Simulation summary

atomic Cl adsorbed on GaAs(100)-(2×2), ending in As dimers with one H each, surface coverage 0.78 /nm²
functional: r2SCAN+rVV10
remark: a bond of the surface opens
shortest bond from adsorbate Cl to surface Ga: 2.43 Å

the gas-phase reaction MoCl5(OiPr) → MoCl5 + OiPr
functional: r2SCAN-D4//PBE0-D3(BJ)
remark: not checked against measurements
bond dissociation enthalpy at 298 K: 219.2 kJ/mol

AlMe2(OiPr) adsorbed on Si0.5Ge0.5(100), with OH on each dimer's Si and H on its Ge, on alternate sides of the row, coverage 0.82 per nm², reacted: AlC5H14O2 (with OH from the surface, on Si)
functional: RPBE-D3//r2SCAN+rVV10
remark: not checked against measurements; one random arrangement of the alloy; counts from the monomer, though the vapour can be largely dimers; other products may be lower
reactive adsorption energy from the gas (negative if exothermic): -1.22 eV

CoSi2 [#225], Si_Co-V_Co pair
functional: DFT-PBEsol
remark: not checked against measurements
binding energy (positive if they attract) (Co vacancy and Si on Co's site): -0.15 eV

monoclinic ZrO2 (P21/c) alloyed with Si at 6.25% of the metal sites, lattice-matched to the polar phase's (001) plane under -1% biaxial strain, own minimum-energy orientation, cation disorder from a single Zr30Si2O64 SQS
functional: DFT (LDA)
remark: not checked against measurements; the monoclinic phase is strongly distorted
energy relative to the polar Pca21 film: -15.6 meV per formula unit

Ru monomer on monolayer WSe2
functional: HSE06+D3(BJ)//r2SCAN+rVV10
remark: the same calculation in r2SCAN+rVV10 missed its lab check on metal adatoms
adsorption energy from the free atom (negative if bound): -2.152 eV

rutile-phase TiO2 containing 1 La and 1 P in place of Ti atoms per 8 formula units, minimum-energy configuration among those examined, no residual stress, sp. gr. P1, rutile parent-cell axes (a ≤ b)
functional: r2SCAN+rVV10
remark: not checked against measurements; the rutile cell is partly reconstructed
lattice constant a: 4.671 Å
lattice constant b: 5.420 Å
lattice constant c: 2.890 Å
volume per formula unit: 35.90 Å³
largest deviation of a cell angle from 90°: 10.6 degrees

rutile TiO2 with 1 Sr for Ti and 2 interstitial H in 8 formula units, lowest arrangement found, stress-free, space group Cm
functional: r2SCAN+rVV10
remark: not checked against measurements; the rutile cell is partly reconstructed
mean bond length of Ti: 1.923 Å
shortest bond of Ti: 1.807 Å
effective coordination number of Ti: 5.2
largest displacement of Ti from its ideal site: 0.53 Å
mean bond length of Sr: 2.403 Å
shortest bond of Sr: 2.335 Å

monoclinic HfO2 [P21/c], S on O's site next to interstitial N, charge -3, on the O site with 3 Hf at 2.04 to 2.14 Å
functional: DFT (r2SCAN)
Bader charge of Hf (one atom 1.9 Å from the defect's centre): 2.48 e
Bader charge of Hf (one atom 2.0 Å from the defect's centre): 2.57 e
Bader charge of O (one atom 2.2 Å from the defect's centre): -1.27 e
Bader charge of Hf (mean over 2 atoms 2.3 Å from the defect's centre): 2.58 e
Bader charge of O (mean over 2 atoms 2.6 Å from the defect's centre): -1.29 e
Bader charge of O (one atom 2.7 Å from the defect's centre): -1.36 e

gaseous Si(nBu)Cl3, name: butyltrichlorosilane
functional: binary-encounter-Bethe (BEB) theory on Hartree-Fock orbitals with an ωB97M-V threshold
remark: not checked against measurements
total electron-impact ionization cross section at 12 eV: 0.129 Å²
total electron-impact ionization cross section at 15 eV: 1.74 Å²
total electron-impact ionization cross section at 20 eV: 6.75 Å²
total electron-impact ionization cross section at 30 eV: 14.1 Å²
total electron-impact ionization cross section at 50 eV: 20.3 Å²
total electron-impact ionization cross section at 70 eV: 21.6 Å²

Cu [#225], single Cu self-diffusion hop by the vacancy mechanism, 2.53 Å hop along (0, 0.5, 0.5) in fractional coordinates
functional: r2SCAN + a wind-force scattering model
remark: this method missed its lab check
electron-wind coefficient K, the wind's effective charge times the resistivity (negative if pushed along the electron flow) (current along the jump): -54 μΩ cm

heavily doped SiGe (F-43m) with 3.12% substitution of Ge by Tl ([Tl] = 7.3×10²⁰ cm⁻³), ordered alloy supercell, periodic charge-neutral doping, pristine r2SCAN lattice constants, SOC not included
functional: TASK on r2SCAN geometries
remark: the same calculation in HSE06 missed its lab check
optical effective mass of the holes: 0.299 m_e
unscreened plasma energy: 1.84 eV

glassy InGaZnO4, O atom (bonded to 1 In, 1 Ga and 1 Zn; 3.71 Å from the defect) at interstitial H (charge +1; as a hydroxyl; nearest metals Ga at 2.3 Å, Zn at 2.4 Å, Zn at 2.6 Å, In at 2.8 Å and In at 2.8 Å)
functional: DFT (r2SCAN)
remark: such values missed their lab check; a learned potential made the glass; includes a lasting rearrangement of the glass
quadrupole coupling C_Q of ¹⁷O: 5.61 MHz
field-gradient asymmetry η: 0.42

acid dissociation [Ti(C6H5O7)(OH)(H2O)2] ⇌ [Ti(C6H5O7)(OH)2(H2O)]⁻ + H⁺ in water, ligand, in any protonation state: citrate
functional: r2SCAN-D4/SMD//B3LYP-D4 with no outer waters and a literature proton hydration energy
remark: the same calculation in ωB97M-V/SMD missed its lab check; the method's mean absolute error on like measurements is 4.0 log units
pKa at 25 °C: 0.7

Al2Sc [#227], interstitial O
functional: LAK + defect scattering theory
remark: not checked against measurements
residual resistivity in the dilute limit: 24.7 μΩ cm per at.%

zinc blende GaN with Ca on 25% of the cation sites and Ti on 25% of the cation sites, stress-free, one quasi-random Ga24Ca12Ti12N48 cell
functional: HSE06 on r2SCAN+rVV10 geometries
remark: this method missed its lab check
calculated band gap (counting any defect levels): 2.0 eV

amorphous Al2O3 surface with an OH density of 7.2 nm⁻², reaction O-H* + HfCpCl3 → O-Hf(C5H5)Cl2* + HCl (HfCpCl3 = trichloro(cyclopentadienyl)hafnium), 1.11 nm² supercell
functional: r2SCAN+rVV10
remark: this method missed its lab check on barriers; a higher saddle may lie on the way; a lower path may exist; includes a surface proton's move; one patch of a glass that a learned potential made; other bonds change too; the slab has a lower form
activation barrier (from the adsorbed state): 0.95 eV

zinc blende AlN co-doped with 33.3% Mg and 16.7% Ta on the cation sites, zero pressure, one Al24Mg16Ta8N48 SQS
functional: DFT (LDA)
remark: not checked against measurements
lattice constant a: 4.522 Å

Li/Ga co-substituted wurtzite ZnO with cation-site fractions of 4.17% Li and 4.17% Ga, zero pressure, one Zn44Li2Ga2O48 SQS
functional: r2SCAN+rVV10
mean Born effective charge of O (perpendicular to c): -2.06 e
mean Born effective charge of O (along c): -2.11 e

single Pt-for-Ir substitution 0.8 Å under the terminating Si plane of IrSi(011), shortest axis b, longest axis c
functional: r2SCAN+rVV10 on rescaled rev-vdW-DF2 geometries
remark: the same calculation in rev-vdW-DF2 missed its lab check on pure metals
substitution energy (Pt taken from solid Pt, Ir returned to solid Ir): -0.49 eV
segregation energy (from the like site 3.5 Å deep, negative if this site is favored): -0.22 eV

polar orthorhombic (Pca21) HfO2 with Sn on 3.12% of the cation sites, zero pressure, one Hf31SnO64 SQS
functional: DFT (LDA)
remark: not checked against measurements
calculated band gap (counting any defect levels): 3.9 eV

CaCu2Si2 [#139], single-crystalline, (110) top surface, in-plane current with I ⟂ [1-11], specularity parameter p = 0 at all surfaces
functional: r2SCAN + a Boltzmann size-effect model
remark: not checked against measurements; its bulk resistivity comes from a calculation that missed its lab check
square-wire resistivity at 295 K (5 nm wide): 36.0 μΩ cm
square-wire resistivity at 295 K (10 nm wide): 22.2 μΩ cm
square-wire resistivity at 295 K (20 nm wide): 15.2 μΩ cm

subsurface O migration toward the (111) surface of Ir, 3 O adatoms per cell (5.2 nm⁻²), the most weakly bound one resurfacing from its preferred site at most 2.15 Å deep to its preferred surface site while the rest remain adsorbed
functional: rev-vdW-DF2
remark: not checked against measurements; rough, as the saddle is mainly a motion of other atoms
zero-point correction to the barrier: -0.05 eV
rate prefactor (300 °C): 1e+13 s⁻¹

hydroxylated α-cristobalite SiO2(101) (single silanols, 4.9 OH/nm²), N atom (in C7H12NOZr; bonded to 2 C and Zr) of the adsorbed product of the step O-Zr(C5H5)(NMe2)2* + H2O → O-Zr(C5H5)(NMe2)(OH)* + HNMe2 (earlier: ZrCp(NMe2)3 binds at O-H and loses NMe2 as HNMe2), at a coverage of 0.61/nm²
functional: PBEsol ΔSCF on r2SCAN+rVV10 geometries
remark: its lab check passed, but had no case like this; the product may have lower forms
core-level N 1s binding energy (from the vacuum level of the adsorbate-free surface, calibrated to one measured line): 403.62 eV